First-principles data

Formula  Space group  Theory  Long-wavelength refractive index  High-frequency dielectric constant ε_∞  Refractive index n (λ = 589 nm)  Long-wavelength refractive-index anisotropy  Birefringence (λ = 589 nm)  Direct absorption edge (α = 1 μm⁻¹) [eV]
K2UCl8  C2/m  r2SCAN+rVV10 shifted to the HSE06 gap  2.00  4.00  1.64  0.247  0.414  1.89